DFT results

Ti$_4$O$_5$ (I4/m, no. 87) by DFT (r2SCAN) → density 5.00 g/cm^3, signed distance to the hull of all other phases (positive above) 56 meV atom⁻¹, cohesive energy E$_c$ 6.61 eV per atom, DOS at E$_F$ 0.39 per eV per atom
tetragonal Fe$_3$B (I$\bar{4}$, no. 82), (110) surface by DFT (r2SCAN) → WF 4.23 eV
InZn$_3$Y$_4$ (R$\bar{3}$m, no. 166), (01$\bar{1}$5) surface by DFT (r2SCAN) → surface energy σ 1.19 J/m²
AlGaAg$_2$Se$_4$ (I$\bar{4}$, no. 82), (110) surface by DFT (r2SCAN) → surface energy σ 0.60 J/m²